crystal  space group  system  theory  defect formation energy [eV]
double perovskite Sr₂CoTeO₆  -  neutral Co vacancy defect, Co-rich chemical potentials  r²SCAN+U  4.0
Ga2SiTe  I-42d  neutral Si vacancy, Si-rich  r²SCAN+rVV10  2.2
Ba₃MoN₄  Pbca, no. 61  neutral N vacancy defect, 8c position, (x, y, z) = (0.07, 0.02, 0.35), nitrogen-rich environment  r2SCAN meta-GGA  2.9
Ca₃Ga₂N₄  C2/c, no. 15  neutral Ga vacancy defect, Ga-rich chemical potentials  r2SCAN meta-GGA  5.1